Simulation summary

- bare Ni(111) surface, etch step CH3Cl(g) → CH3 (on 3 Ni) + Cl (on 3 Ni) (CH3Cl breaking its C-Cl bond), periodic surface cell, 0.83 nm² in area: r²SCAN+rVV10 Cl-C distance at the transition state (a bond that the reaction breaks) 2.25 Å, lower bound on the transition state's imaginary frequency 375 cm-1
- MoS2 monolayer missing one top S in every 16, etch step CH3Cl(g) → CH3 (near the surface, with no covalent bond to it) + Cl (on 3 Mo) (CH3Cl breaking its C-Cl bond), simulation box with 1.40 nm² in-plane area: r²SCAN+rVV10 Cl-C distance at the transition state (a bond that the reaction breaks) 2.23 Å, lower bound on the transition state's imaginary frequency 267 cm-1